First-principles data

Hf6Zr2C3N5 in Cm
functional: HSE06
DOS near EF (about ±0.4 eV): 0.208 states/eV per atom

GaTi2N in P6_3/mmc, No. 194, Fe on the Ga site, 1/8 substitution
functional: N12
DOS near EF (about ±0.4 eV): 0.497 states/eV per atom
electron spin polarization in an energy window around EF: -3.42 %
largest local magnetic moment (spin contribution): 1.900 Bohr magnetons

WMo2VTe8 in P3m1, neutral Te vacancy (site 4 of 8), 36-atom cell
functional: HSEsol
theoretical maximum gap around the Fermi energy: 0.339 eV
theoretical gap between the highest occupied and lowest unoccupied levels: 0.339 eV
net spin magnetisation per cell: 5 Bohr magnetons
largest local magnetic moment (spin contribution): 1.466 Bohr magnetons

Ga4Rh5Fe in P4/mmm, No. 123
functional: PBEsol
bulk modulus K: 215 GPa

Cd2PbSe3 in C2/c, No. 15, neutral interstitial F, 36-atom supercell, referenced to the pure elements
functional: r2SCAN+SOC
remark: doubtful: it includes the strain energy of another functional's geometry
defect formation enthalpy ΔHf: -1.94 eV

Pd6NbMg in P4/mmm, No. 123, Mo on the Nb site, 1/4 substitution
functional: SG4
remark: doubtful
DOS near EF (about ±0.4 eV): 0.543 states/eV per atom

Ba3Se2Po in P-3m1, No. 164, neutral Se on the Po site, 24-atom supercell, referenced to the pure elements
functional: r2SCAN
defect formation enthalpy ΔHf: -0.97 eV

CaSiN2(110) surface in I-42d, No. 122, thickness t = 3.7 Å
functional: r2SCAN+D3(BJ)-ATM
E_vac − E_VBM: 4.35 eV

Zn2CdMg3Se6 in Cm, No. 8, neutral Mg vacancy (site 2 of 3), 36-atom supercell, referenced to the pure elements
functional: PBEsol+D3(BJ)
remark: doubtful: it includes the strain energy of another functional's geometry
defect formation enthalpy ΔHf: 5.10 eV

AuLaAs(11-20) surface in P6_3/mmc, No. 194, thickness t = 4.4 Å
functional: SevenNet-l3i5 (machine-learned potential)
E_surf: 0.67 J/m2

ordered Mg1.5Zn0.5SnO4 in Imm2, No. 44, neutral Sn vacancy, 28-atom simulation cell
functional: r2SCAN+D3(BJ)
theoretical maximum gap around the Fermi energy: 2.078 eV
theoretical gap between the highest occupied and lowest unoccupied levels: 0.000 eV

LaSc2Al3 in P4/mmm, (110) surface, 12.2 Å film
functional: HSE12s+SOC
E_vac − EF: 3.46 eV

Zn2Cu2La in I4/mmm, No. 139
functional: LDA
DOS near EF (about ±0.4 eV): 0.657 states/eV per atom

Na2GeHfSe4 in P2/m, No. 10, neutral Hf on the Na site (site 1 of 2), 32-atom supercell, referenced to the pure elements
functional: r2SCAN
defect formation enthalpy ΔHf: 1.80 eV

ordered Mg0.2Cd0.8S in I-4, No. 82
functional: PBEsol
average high-frequency dielectric constant: 5.737
direction-averaged n(0): 2.395

AgLaSeTe in P2_1/c, No. 14, Co on the Ag site, with 12.5% cobalt
functional: PBEsol
net spin magnetisation per cell: 2 Bohr magnetons
largest local magnetic moment (spin contribution): 1.627 Bohr magnetons

1T-NbSe2 in P-3m1, Ni substituting for Nb, 25% Ni
functional: HISS
DOS near EF (about ±0.4 eV): 0.426 states/eV per atom

ordered Mg0.4Cd0.2Zn0.4Te in I-4m2, No. 119, Ag on the Mg site, 1/10 substitution
functional: r2SCAN+rVV10
substitution energy E_sub: 2.70 eV

Zn2BeMgO4 in I-42m, No. 121, neutral Be on the Mg site, 40-atom supercell, referenced to the pure elements
functional: PBEsol
defect formation enthalpy ΔHf: 0.50 eV

Cs5AuAs2 in R-3m, (11-20) surface, 9.2 Å film
functional: HSE06
E_vac − E_VBM: 2.16 eV

Al5Sb3Se3 in Pmm2
functional: AM05
remark: doubtful: it includes the strain energy of another functional's geometry
formation energy from the elements: -0.39 eV/atom

HgCaO2(11-20) surface in P6_3/mmc, No. 194, thickness t = 3.6 Å
functional: PBEsol
E_vac − E_VBM: 5.59 eV

Al5Cr in C2/c, No. 15, Mo on the Cr site, 1/6 substitution
functional: PBEsol
DOS near EF (about ±0.4 eV): 0.355 states/eV per atom

CrZrBa2O6 in I4/mmm, No. 139
functional: PBEsol
DOS near EF (about ±0.4 eV): 0.313 states/eV per atom
electron spin polarization in an energy window around EF: 99.91 %
largest local magnetic moment (spin contribution): 1.694 Bohr magnetons

W5V4 in I4/mmm, No. 139
functional: PBEsol
DOS near EF (about ±0.4 eV): 0.764 states/eV per atom
modulus of rigidity (Hill average): 88.96 GPa
modulus of elasticity (Hill average): 240.2 GPa
C11: 431.8 GPa
C12: 184.4 GPa
C13: 184.2 GPa

YHfNi in P4/nmm, neutral Y interstitial, 24-atom cell, from the pure elements
functional: BEEF-vdW
remark: doubtful: it includes the strain energy of another functional's geometry
defect formation enthalpy ΔHf: 2.32 eV

RuV5 in Cmmm, No. 65
functional: PET-OMAD-S (machine-learned potential)
Debye temperature (elastic): 394.2 K

Mo6Nb(10-11) surface in R-3m, No. 166, thickness t = 7.6 Å
functional: PET-MAD-S 1.6 (machine-learned potential)
E_surf: 3.25 J/m2

GaCoIrSc in F-43m, No. 216, Nb on the Sc site, 1/8 substitution
functional: PET-OMat-S (machine-learned potential)
substitution energy E_sub: 0.54 eV

Zn8SSe7 in P1
functional: DD-r2SCANH
theoretical maximum gap around the Fermi energy: 2.883 eV
theoretical gap between the highest occupied and lowest unoccupied levels: 2.883 eV

InGa3Se3S in Pm, sheet, 2 layers
functional: r2SCAN+D4+SOC
remark: doubtful
conduction band minimum below the vacuum level: 3.73 eV

TiSiO4(10-10) surface in P6_3mc, No. 186, thickness t = 4.8 Å
functional: LDA
conduction band minimum below the vacuum level: 5.78 eV